formula & case & functional & remark & result \\
\hline
a-SiO2 slab with 4.1 surface OH per nm² & reaction Mo(CO)6 → Mo(CO)5* + CO, cell footprint 1.45 nm² & optB88-vdW//r²SCAN+rVV10 & r2SCAN+rVV10 missed its lab check on barriers; one patch of a glass that a learned potential made; the slab has a lower form & ΔE‡ (from the adsorbed state) 1.09 eV; TS energy relative to separated reactants 0.14 eV \\
a-HfO2 slab with 6.7 surface OH per nm² & reaction O-H* + Ru(dmbd)(CO)3 → O-Ru(CO)3(dmbd·H)* (Ru(dmbd)(CO)3 = tricarbonyl(2,3-dimethylbutadiene)ruthenium), cell footprint 1.19 nm² & r²SCAN+rVV10 & this method missed its lab check on barriers; a lower path may exist; one patch of a glass that a learned potential made & ΔE‡ (from the adsorbed state) 1.83 eV; TS energy relative to separated reactants 0.74 eV \\
Si(001) surface with a 2×1 surface unit cell and Cl termination & reaction GeH2(g) + Cl* → GeH2Cl* (insertion in a surface bond) at a surface Si atom, cell cross-section 2.36 nm² parallel to the surface & rev-vdW-DF2//r²SCAN+rVV10 & not checked against measurements & transition-state energy relative to the adsorbed state 0.05 eV; transition state energy with respect to the isolated reactants -0.36 eV; reverse barrier 1.23 eV; Ea,overall (largest energy increase from any state to a later one) 0.05 eV \\
a-Al2O3 slab with 7.2 surface OH per nm² & reaction O-H* + CoCp(CO)2 → O-Co(CO)2* + CpH (CoCp(CO)2 = dicarbonyl(cyclopentadienyl)cobalt), cell footprint 1.11 nm² & rev-vdW-DF2//r²SCAN+rVV10 & r2SCAN+rVV10 missed its lab check on barriers; includes a surface proton's move; one patch of a glass that a learned potential made; the slab has a lower form & ΔE‡ (from the adsorbed state) 1.47 eV \\
H-terminated Ge(110) & reaction SiH2Cl2(g) + H* → SiH2Cl* + HCl(g) (exchange with a surface group; the two bonds swap partners) at a surface Ge atom, cell cross-section 1.36 nm² parallel to the surface & ωB97M-V//r²SCAN+rVV10 & not checked against measurements & transition-state energy relative to the adsorbed state 2.48 eV; transition state energy with respect to the isolated reactants 2.16 eV; reverse activation barrier measured from the adsorbed final state 1.76 eV; ΔE‡_overall, largest rise from any state to a subsequent one, desorption step included 2.48 eV \\
amorphous Si3N4 surface with 4.3 F/nm² and 4.3 NH/nm² & etch step (*N)2SiF2 + HF(g) + NH3(g) → (*N)SiF3 + *NH + NH3(g) (HF breaking the Si-N back bond, with NH3 as the proton's relay; once the site has reacted with 1 HF), site: Si, initial bonds: F 1.58 Å, F 1.58 Å, N 1.72 Å, N 1.74 Å, bond broken: 1.72 Å, cell area: 1.16 nm² & HSE06-D3(BJ)//r²SCAN+rVV10 & r2SCAN+rVV10 missed its lab check on barriers; a higher saddle may lie on the way; a lower adsorbed state, with the proton already passed, may exist; its edge-sharing tetrahedra may be unusually reactive; one patch of a glass that a learned potential made; one site of one small amorphous model; the surface is metastable, as it has a lower form & intrinsic activation barrier (referenced to the adsorbed reactants) 0.87 eV \\
Si(001)-(2×1) with all other surface sites capped by H & reaction SiH3CH3(g) → SiH2CH3* + H* (dissociative adsorption; SiH2CH3 goes to the Ge atom and H to the Si atom) at the two atoms of one dimer (bare Si and bare Ge), cell cross-section 2.36 nm² parallel to the surface & RPBE//r²SCAN+rVV10 & r2SCAN+rVV10 missed its lab check on barriers & transition-state energy relative to the adsorbed state 0.41 eV; transition state energy with respect to the isolated reactants 0.40 eV; reverse barrier 1.79 eV \\
bare Ir(111) & reaction Ru(tmm)(CO)3 → Ru(tmm)(CO)2* + CO* (Ru(tmm)(CO)3 = tricarbonyl(trimethylenemethane)ruthenium), 1.02 nm² cell & optB88-vdW//r²SCAN+rVV10 & r2SCAN+rVV10 missed its lab check on barriers; the adsorbed molecule has a nearly broken bond & ΔE‡ (from the adsorbed state) 0.49 eV \\
Ru(0001), with a quarter layer of O in hcp hollows (2×2) & etch step HF(g) → F (on 1 Ru) + H (on 1 O) (HF splitting its H-F bond, starting over Ru and O), simulation cell with a 1.01 nm² cross-section parallel to the surface & RPBE//r²SCAN+rVV10 & not checked against measurements & ΔE‡ relative to the adsorbed state 0.30 eV; TS energy relative to separated reactants 0.28 eV; reverse barrier 0.18 eV \\
a-Ta2O5 slab with 4.7 surface OH per nm² & reaction SiMe3(NMe2) → SiMe3* + NMe2* (SiMe3(NMe2) = (dimethylamino)trimethylsilane), cell footprint 1.27 nm² & ωB97M-V//r²SCAN+rVV10 & r2SCAN+rVV10 missed its lab check on barriers; one patch of a glass that a learned potential made; the slab has a lower form & ΔE‡ (from the adsorbed state) 0.94 eV; TS energy relative to separated reactants -0.55 eV \\
bare (10-10) surface of wurtzite ZnO & ligand transfer O* + Htfac → O-H* + tfac* (tfac = trifluoroacetylacetonate), which hands tfac to a top Zn atom (originally bonded to 3 O), simulation cell with a 1.34 nm² cross-section parallel to the surface & HSE06-D3(BJ)//r²SCAN+rVV10 & not checked against measurements; a higher saddle may lie on the way; a lower path may exist; the saddle covers only a later part of the step; the saddle may be that of another motion & activation energy from the initial state 0.05 eV; TS energy relative to separated reactants -1.72 eV; Ea,overall (largest rise from any state to a later one) 0.05 eV \\